DFT results

Calculations on the reaction Al(C2H5)(dmap)* → Al(C2H5)* + dmap* on Al/Cu-terminated θ-CuAl2(101) (dmap: 1-dimethylamino-2-propoxide) with rev-vdW-DF2 (remark: this method puts whole depositions too far uphill) yield an energy of reaction with all species adsorbed separately of 0.45 eV.

Calculations on InMe3 adsorbed on hydroxylated monoclinic ZrO2(001), with 7.5 bridging OH per nm² (coverage 0.93 per nm², intact) with r2SCAN+rVV10 yield a Bader net charge on the adsorbed molecule or its fragments of -0.03 e and a VL shift upon adsorption of 0.20 eV.

With DD-PBE0 on HSE06 geometries, we obtain for Al on Si's site next to B on Si's site in Si2N2O in Cmc21 (charge +1, spin 3/2, about C1 symmetry, nucleus: N with 2 Si at 1.77 Å and 1 Al at 1.90 Å, 2.99 Å from the atom with the most spin) a ¹⁴N Fermi contact hyperfine constant of 8.66 MHz, a ¹⁴N dipolar HFCC A_dip (A∥ = A_iso + 2A_dip) of 12.7 MHz, a ¹⁴N NQCC of 4.91 MHz and a Voronoi atomic spin population ρ of 0.811 electrons.

With ωB97M-V/SMD//B3LYP-D4 with 12 explicit outer waters, we obtain for [Ba(C2H3O2)(H2O)8]+ in water (tricapped trigonal prismatic, singlet, ligand bound by 1 carboxyl O; ligand, in any protonation state: acetate) a sum of IAO charges on the outer-shell water molecules of 0.23 e.